Calculated properties

* gas-phase reaction WF₅(OH)⁻ → WF₄(OH)⁻ + F: ωB97M-V//ωB97X-D3(BJ) (remark: not checked against measurements; a ground state's spin is unsure) dissociation energy at 0 K 5.58 eV
* the gas-phase dissociation LuCl3⁻ → LuCl2⁻ + Cl: ωB97M-V//ωB97X-D3(BJ) (remark: not checked against measurements) dissociation energy at 0 K 4.86 eV
* gas-phase dissociation YCl2(SMe)⁻ → YCl2 + SMe⁻: ωB97M-V//ωB97X-D3(BJ) (remark: not checked against measurements) dissociation energy at 0 K 3.23 eV
* gas-phase dissociation MgCl(NEt2)⁻ → MgCl + NEt2⁻: ωB97M-V//ωB97X-D3(BJ) (remark: not checked against measurements) dissociation energy at 0 K 2.83 eV